Computed values

We ran HSE06 on the (11-20) surface of NaO (P63/mmc) (9.2 Å film) and found that its VBM depth below vacuum is 4.09 eV.

When tin incorporated on the platinum sublattice in L10 PtMn (substitution level 1/16) is calculated with HSE12s (remark: doubtful: the run may have ended in a false, metastable or unconverged electronic or spin state), the density of states within about 0.4 eV of the Fermi energy is 0.250 states/eV per atom and the largest local magnetic moment (spin contribution) is 4.420 Bohr magnetons.

We ran r²SCAN on the (11-20) surface of RuCo2PtAl4 (R-3m) (10.3 Å film) and found that its surface energy σ is 2.09 J m⁻².

We ran WC on the ordered ScTe0.5S0.5 (11-20) surface (R3m) (5.6-Å-thick slab) and found that its density of states within about 0.2 eV of the Fermi energy is 0.725 states/eV per atom.